Computed values

1. Fe3Co4Ge2 in No. 164: DFT (LDA) density of states within about 0.2 eV of the Fermi energy 0.950 states/eV per atom, DOS spin polarization near E_F -50.20 %, largest single-site spin moment (m_max) 2.626 μ_B
2. In3As2Sb in No. 164, uniaxial strain ε = -2.4% along [0001]: DFT-PBEsol density of states within about 0.2 eV of the Fermi energy 0.474 states/eV per atom, ΔE vs. the undeformed cell 1.985 meV atom⁻¹, uniaxial stress (+ tensile, − compressive) -1.116 GPa
3. YPd2Sn2 in I4/mmm: DFT-PBEsol density of states within about 0.2 eV of the Fermi energy 0.523 states/eV per atom
4. TaWV2C4 in No. 12, at the lattice parameters of ZrWV2C4: DFT (LDA) (remark: doubtful: the average over energy may be far from the value at the Fermi level itself, and can even change the other way) density of states within about 0.2 eV of the Fermi energy 0.466 states/eV per atom